DFT results

r²SCAN predicts that TaW$_{3}$S$_{8}$ (Pmm2, no. 25) (ε$_{biax}$ = +1% in the (010) plane) has an average DOS within approximately ±0.4 eV of the Fermi level of 0.197 states/eV per atom. LDA predicts that Mn2AsCl (P4mm) (+1.2% biaxial strain in the (001) plane) (remark: doubtful) has an average DOS within approximately ±0.4 eV of the Fermi level of 0.415 states/eV per atom. r²SCAN gives TaW2MoSe8 (P3m1) an average DOS within approximately ±0.4 eV of the Fermi level of 0.187 states/eV per atom. LAK gives HfTi2N3 (P-3m1) an average DOS within approximately ±0.4 eV of the Fermi level of 0.378 states/eV per atom. LDA gives Ba3Sn2Te7 (I4/mmm) an average DOS within approximately ±0.4 eV of the Fermi level of 0.368 states/eV per atom. r²SCAN gives Hf$_{6}$TaNbC$_{8}$ (C2/m, no. 12) (ε$_{biax}$ = -3% in the (001) plane) an average DOS within approximately ±0.4 eV of the Fermi level of 0.201 states/eV per atom and a mean biaxial stress (tension positive) of -20.21 GPa. r²SCAN gives MgCd$_{2}$CoO$_{4}$ (Cm, no. 8) an average DOS within approximately ±0.4 eV of the Fermi level of 0.269 states/eV per atom and a largest single-site spin moment (m$_{max}$) of 2.394 μB. LDA predicts that Ru$_{2}$IrAg (Pmm2, no. 25) (+1% biaxial strain parallel to (001), zero out-of-plane strain) has an average DOS within approximately ±0.4 eV of the Fermi level of 1.147 states/eV per atom. GGA-PBEsol gives La$_{3}$TiSc$_{2}$O$_{9}$ (Cmmm, no. 65) an average DOS within approximately ±0.4 eV of the Fermi level of 0.390 states/eV per atom, a spin polarization ratio near the Fermi energy of 13.47 % and a largest single-site spin moment (m$_{max}$) of 0.321 μB. r²SCAN predicts that Co$_{3}$Ni$_{2}$Si$_{10}$ (C2/m, no. 12) (-1% strain applied along the [100] axis) has an average DOS within approximately ±0.4 eV of the Fermi level of 0.204 states/eV per atom, an elastic strain energy of 1.023 meV per atom and a uniaxial stress (+ tensile, − compressive) of -2.707 GPa. r²SCAN predicts that ordered W$_{0.375}$Mo$_{0.625}$N (P-6m2, no. 187) has an average DOS within approximately ±0.4 eV of the Fermi level of 0.364 states/eV per atom. SCAN predicts that TaW$_{5}$N$_{6}$ (P3m1, no. 156) (using the TaNb$_{5}$N$_{6}$ cell parameters) has an average DOS within approximately ±0.4 eV of the Fermi level of 0.701 states/eV per atom. GGA-PBEsol predicts that ordered TiGe$_{0.5}$Si$_{1.5}$ (P2/c, no. 13) (+2% biaxial strain parallel to (001), zero out-of-plane strain) has an average DOS within approximately ±0.4 eV of the Fermi level of 0.361 states/eV per atom, an elastic strain energy of 11.50 meV per atom and a mean biaxial stress (tension positive) of 6.195 GPa. r²SCAN+rVV10 predicts that Ti2Ru2AsP (P-6) (on the lattice of Hf2Ru2AsP) has an average DOS within approximately ±0.4 eV of the Fermi level of 0.625 states/eV per atom. PBE+D3(BJ) predicts that NbW$_{3}$Se$_{8}$ (Pmm2, no. 25) has an average DOS within approximately ±0.4 eV of the Fermi level of 0.266 states/eV per atom. AM05 predicts that Na$_{2}$Mn$_{2}$PAs (P4mm, no. 99) (spin-polarized, FM) has an average DOS within approximately ±0.4 eV of the Fermi level of 0.606 states/eV per atom, a spin polarization ratio near the Fermi energy of -21.93 % and a largest single-site spin moment (m$_{max}$) of 1.520 μB.